Calculations on HfCu2Ba2Se4S [Cm] with DFT-PBEsol yield a bulk modulus B0 of 52 GPa. Calculations on Zn4Mg2S3Te3 [P3m1] with DFT-r2SCAN yield a formation energy of -0.89 eV atom⁻¹. Calculations on ordered Rb0.5Li0.5NaSe0.5S0.5 [Imm2] with DFT-HSE06 yield a frequency of the lowest Γ-point optical mode (negative values denote imaginary frequencies) of -128.2 cm⁻¹. With DFT-HSE06, we obtain for In4Al3P6Sb [Cm] (+3% shear strain between [001] and [010]) a frequency of the lowest Γ-point optical mode (negative values denote imaginary frequencies) of 56.70 cm⁻¹. Calculations on CuBa2O2F [R-3m] with DFT-PBEsol yield a frequency of the lowest Γ-point optical mode (negative values denote imaginary frequencies) of 45.28 cm⁻¹, an ε∞ (isotropic average) of 3.748, a directionally averaged long-wavelength refractive index of 1.936 and an optical anisotropy Δn (ne − no) of -0.137. With DFT-PBEsol, we obtain for iron distannide (FeSn2) [Fmmm] a cell length a of 5.248 Å, a b-axis length of 9.097 Å, a cell parameter along the c axis of 9.115 Å, a ρ of 8.952 g/cc and a mean NN distance of 2.705 Å. With DFT-HSE06, we obtain for BaCF [C2/m] a calculated minimum direct energy gap of 4.761 eV. Calculations on NiCo3Rh2 [C2/m] (under uniaxial strain of -1% in the [001] direction) with TM yield a total magnetic moment per atom of 1.24 μB/atom. With DFT-r2SCAN, we obtain for NaKCsAs [P-3m1] an atomic volume of 36.7 A^3/atom. Calculations on RuHfI4Br2 [C2/m] with rVV10 yield an orientationally averaged effective hole mass (harmonic average) of 4.367 m_0, a VRH shear modulus G of 10.06 GPa, a Young's modulus (Voigt–Reuss–Hill average) of 25.32 GPa, a maximum phonon frequency at Γ (simulation cell) of 219.9 cm⁻¹ and a Poisson's ratio νH in the Hill approximation of 0.258. With SevenNet-0 (machine-learned potential), we obtain for ScRhNi2 [P4/mmm] an atomic volume of 13.7 A^3/atom. Calculations on Ag2MgGeSSe3 [Cm] with HLE17 yield an average electron effective mass of 0.22 m_0. Calculations on ordered Ge0.5Si0.5C [P-4m2] (at a pressure of 5 GPa) with DFT (LDA) yield a calculated minimum direct energy gap of 1.835 eV. With DFT-r2SCAN, we obtain for ordered Mg0.4Zn0.6Se [R3m] a calculated Eg of 2.16 eV. With DFT-r2SCAN, we obtain for Zn2MgSe3 [P31m] an average electron effective mass of 0.15 m_0. With DFT-HSE06, we obtain for SrCsH2F [P4/mmm] (at a pressure of 0.5 GPa) an atomic volume of 22.3 A^3/atom. Calculations on NiPt2Fe [P4/mmm] (uniaxial [001] strain of -2.25%, laterally clamped) with OFR2 yield a total magnetic moment per atom of 1.19 μB/atom. Calculations on CrMo2W [F-43m] ((001)-plane biaxial strain: -0.75%) with DFT-PBEsol yield an atomic volume of 14.3 A^3/atom. Calculations on CaWO4 [P2/c] (-0.8% biaxial strain in the (100) plane) with PET-MAD-S 1.6 (machine-learned potential) yield a strain energy per atom of 1.026 meV per atom and a mean in-plane stress σ∥ (positive = tensile) of -1.584 GPa. Calculations on RhCaGeSi2 [I4mm] (cell parameters taken from SrRhGeSi2) with AM05 yield a density of states within about 0.2 eV of the Fermi energy of 0.383 states/eV per atom. Calculations on Cs2SiH6 [Fm-3m] with DFT-r2SCAN yield a formation energy of -0.29 eV atom⁻¹. With DFT-PBEsol, we obtain for Sc3YC2Te2 [P3m1] a bulk modulus B0 of 104 GPa. With DFT (LDA), we obtain for ordered GaTe0.5Se0.5 [R3m] (remark: doubtful: the gap is so narrow that the bands may be inverted) an average electron effective mass of 0.07 m_0. Calculations on tantalum diselenide (TaSe2) [R-3m] with r2SCAN+D3(BJ) yield a calculated Eg of 0.00 eV. Experiment gives TaSe2 (phase not stated) a band gap of 0 eV (a metal, no gap). With SevenNet-l3i5 (machine-learned potential), we obtain for TaMoGe2Si2 [Amm2] an atomic volume of 15.0 A^3/atom. Calculations on GaB3P4 [Cm] with DFT-r2SCAN yield a calculated Eg of 0.63 eV. Calculations on Sn3Fe6Ti2Hf [Immm] with DFT-HSE06 yield a formation energy of 0.17 eV atom⁻¹. Calculations on W5Ti2 [R-3m] with DFT-r2SCAN yield a resistivity ρ at 300 K of 12.9 μΩ·cm. With DFT-r2SCAN, we obtain for Fe8Pd [I4/mmm] a formation energy of -0.03 eV atom⁻¹. Calculations on Sc2InAlN4 [R-3m] with DFT-r2SCAN yield an average electron effective mass of 0.54 m_0. Calculations on wurtzite aluminum phosphide [P63mc] with DFT-PBEsol (remark: without LO-TO splitting) yield a top zone-centre optical mode of 433 cm⁻¹. With r2SCAN+rVV10, we obtain for CrHfSi2C4 [P3m1] (remark: doubtful: the gap is so narrow that the bands may be inverted) an orientationally averaged effective hole mass (harmonic average) of 0.271 m_0.